First-principles data

CrMoO3 in R3c by r2SCAN → computed E_g^dir 1.57 eV
Ba2SbI in Fm-3m by HSEsol → computed E_g^dir 1.39 eV, density 5.83 g/cm3, energy above the convex hull of competing phases 80 meV atom⁻¹